Simulation summary

Li2Hf6CON6 (space group Fm-3m) / DFT-r2SCAN / mass density 11.13 g/cc / energy above the convex hull of competing phases 156 meV per atom / cohesive energy (E_coh) 6.78 eV atom⁻¹ / DOS at the Fermi level 0.12 per eV per atom
HgCdSi2As4 (space group I-4) / DFT-HSE06 / calculated VBM–CBM gap 0.96 eV